Simulation summary

Within RPBE, diffusion of the pair of substitutional Si and a vacancy on Cu sites along the (101)[010] symmetric tilt grain boundary in θ-CuAl2 (remark: not checked against measurements; a path might leave an antisite behind; a lower structure of the clean boundary exists; a lower path may exist) is found to have a migration barrier (along [010]) of 1.20 eV, a migration barrier (along [-101]) of 1.20 eV, a migration barrier in the easiest direction minus the bulk's of 0.31 eV and a migration barrier in the easiest direction minus the bulk's, plus the segregation energy of 0.29 eV.
Within ωB97M-V/C-PCM//B3LYP-D4, the Si etch reaction in which OH⁻(aq) accompanied by N(CH$_{3}$)$_{4}$⁺(aq) cleaves the Si-Si bond of the model cluster SiH(SiH$_{3}$)(OH)-SiH$_{3}$ (3 further explicit waters, etchant at 1 mol/L, its parts already together, associative path) (remark: this method missed its lab check) is found to have a Gibbs energy of the reactant complex relative to the separated reactants (25 °C) of -24.7 kJ/mol, a Gibbs energy of the first transition state relative to the separated reactants (Si-O forms and H transfer, 25 °C) of 29.7 kJ/mol, a Gibbs energy of the first intermediate relative to the separated reactants (adduct, 25 °C) of -8.1 kJ/mol, a Gibbs energy of the second transition state relative to the separated reactants (Si-Si breaks, 25 °C) of -1.3 kJ/mol, a Gibbs energy of the second intermediate relative to the separated reactants (with the bond broken and a new group on the center, 25 °C) of -29.4 kJ/mol and a Gibbs energy of the third transition state relative to the separated reactants (H transfer, 25 °C) of -25.9 kJ/mol.
A substitutional Al dopant complexed with a substitutional B dopant ($\mathrm{Al_{Si}}$–$\mathrm{B_{Si}}$) in Si (silicon) (net spin 0 μB at charge 0 and 1 μB at charge -1) was studied in DD-r²SCAN, where its mass-weighted displacement ΔQ between the charge states (0/-1) equals 0.51 amu^½ Å and its largest displacement of an atom between the charge states (0/-1) equals 0.07 Å.
Within DFT-r2SCAN, an O atom (bonded to 2 In and 1 Ga; 3.09 Å from the defect) at interstitial H (charge +1; as a hydroxyl; nearest metals Ga at 2.5 Å, In at 2.6 Å, Ga at 2.7 Å, In at 2.9 Å and Ga at 2.9 Å) in amorphous In-Ga-Zn oxide (In:Ga:Zn = 2:3:1) (remark: such values missed their lab check; a learned potential made the glass) is found to have a quadrupole coupling C_Q of ¹⁷O of 4.40 MHz and a field-gradient asymmetry η of 0.65.
Within DD-PBE0 on HSE06 geometries, Si on Hf's site next to a vacancy of Hf in HfSiO4 (I41/amd) (charge -1, spin 1/2, about C1 symmetry, nucleus: Hf with 8 O at 2.10 to 2.26 Å, 4.55 Å from the atom with the most spin) (remark: the isotropic part lacks core polarization) is found to have an isotropic ¹⁷⁷Hf hyperfine coupling a of -1.31 MHz and an axial ¹⁷⁷Hf hyperfine coupling b (A∥ = a + 2b) of -0.04 MHz.
Within optB86b-vdW, a parallel-stacked MoSi$_{2}$N$_{4}$ bilayer on the sliding path from AbBcBbA BcCaCcB to AbBcBbA CaAbAaC stacking (at +2% biaxial strain, sites lettered from the bottom, anions in capitals) (remark: not checked against measurements) is found to have a lattice constant (fixed at the lone layer's with this strain) of 2.961 Å, a change in the electrostatic potential step (vacuum above minus below) of -345.9 mV, a switchable 2D polarization (half the magnitude of the change in the vertical dipole per area) of 1.531 pC/m, a peak interlayer shear stress of 529 MPa, a 2D elastic constant C11 of one layer of 475.8 N/m and a 2D elastic constant C12 of one layer of 121.1 N/m.
the reaction Al(Me-amd)I2* → Al(Me-amd)I* + I* on Al-terminated NiAl(100) (Me-amd: N,N'-dimethylacetamidinate) was studied in harmonic transition-state theory on rev-vdW-DF2 (remark: this method missed its lab check on barriers; close to its periodic image, so may depend on the cell's size; no saddle was found on the path), where its log10 of the backward rate constant in s⁻¹ (300 °C, per site at unit coverages) equals 9.4 and its log10 of the reaction probability per collision from the gas (300 °C) equals 0.0.
Within PBEsol on HSE06 geometries, F replacing O complexed with Sr replacing Hf ($\mathrm{F_{O}}$–$\mathrm{Sr_{Hf}}$) in HfO$_{2}$ (hafnium oxide) (Pca2$_{1}$, #29) (charge 0, spin 1/2, on the O site with 3 Hf at a mean 2.10 Å, about C1 symmetry, nucleus: Hf with 7 O at 2.03 to 2.27 Å, 3.99 Å from the atom with the most spin) (remark: this charge is never the stable one; the electron may be partly the host's own; the isotropic part lacks core polarization) is found to have an isotropic ¹⁷⁷Hf hyperfine coupling a of 12.3 MHz and an axial ¹⁷⁷Hf hyperfine coupling b (A∥ = a + 2b) of 5.43 MHz.
Within ωB97M-V/SMD//B3LYP-D4, the second transition state in the aqueous cleavage of the Ge-Si bond of Ge(SiH3)3-SiH3 (a cluster model of SiGe) by OH⁻ with N(CH3)4⁺ (3 further explicit waters, etchant at 1 mol/L, its parts already together, direct path with no adduct; at this point: H transfer) is found to have an intrinsic atomic orbital charge on the central Ge of 0.31 e and an intrinsic atomic orbital charge on the leaving Si of 0.03 e.
Within DD-r²SCAN, Ag replacing Sn ($\mathrm{Ag_{Sn}}$) in rutile tin dioxide (net spin 0 μB at charge +1 and 1 μB at charge 0) is found to have a mass-weighted displacement ΔQ between the charge states (+1/0) of 1.56 amu^½ Å and a largest displacement of an atom between the charge states (+1/0) of 0.17 Å.
Within r²SCAN+rVV10, the band of the C-C stretch of CH3 bonded to C (one mode per cell) at the reacting site after the step O-SiMe3* + ZnEt2 → O-ZnEt* + SiMe3Et (earlier: SiMe3(NMe2) binds at O-H and loses NMe2 as HNMe2) on hydroxylated α-Al$_{2}$O$_{3}$(0001) with a bridging OH density of 15.3 nm⁻² (1.4 nm² cell) (remark: not checked against measurements; the product may have lower forms) is found to have an infrared intensity (per cell, field normal to the surface) of 1.0 km/mol.
Within r²SCAN+rVV10, a restructured α-cristobalite-phase SiO$_{2}$(101) with NH$_{2}$ present, after adsorbing 4.9 HF per square nanometre (1.63 nm² cell) (remark: from a provisional projection; the surface is metastable, as it has a lower form) is found to have a mean F-Si ICOHP (added F bonded to 1 Si) of -8.11 eV and a mean F-Si bond order ICOBI (added F bonded to 1 Si) of 0.59.
a single adatom of Pd at a step of type A (square microfacet) on Au(111) was studied in transition-state theory on RPBE with r²SCAN+rVV10's prefactor (remark: the same calculation in r2SCAN+rVV10 missed its lab check on barriers; the prefactor is assumed, and may be tenfold off), where its rate per path of descending the step by exchange (25 °C) equals 6.5e+09 s⁻¹, its rate per path of descending the step by exchange (100 °C) equals 1.9e+10 s⁻¹ and its rate per path of descending the step by exchange (250 °C) equals 6.6e+10 s⁻¹.
gaseous MnCp(C2H4)(CO)2 (name: dicarbonyl(cyclopentadienyl)(ethylene)manganese) was studied in ωB97M-V without VV10//ωB97X-D3(BJ), where its dipole moment equals 2.37 D.
Within harmonic transition-state theory on RPBE//rev-vdW-DF2, the surface reaction SiHCl$_{3}$* → SiHCl$_{2}$* + Cl* over Si-terminated NiSi$_{2}$(111) with a preadsorbed Cl density of 8.7 per nm² (1.15 nm² cell) (remark: the surface itself rearranges; the layer rearranges into a higher form than its reference, and a lower one may exist; an adsorbed state may be short-lived; the barrier may be too high, as the path starts above the reactants' lowest state) is found to have a log10 of the backward rate constant in s⁻¹ (300 °C, per site at unit coverages) of 3.6.
An ordered monolayer of the phosphonic acid C6H6F9O3P (R-PO(OH)2 → RPO3H* + ½ H2, R = 1H,1H,2H,2H-perfluorohexyl) on (0001) face of bare ruthenium (3.17 molecules per nm², 2 per cell) was studied in optB88-vdW on rev-vdW-DF2 geometries (remark: not checked against measurements), where its reaction energy per molecule (from the uncoated surface and the gas, negative if favourable) equals -2.76 eV.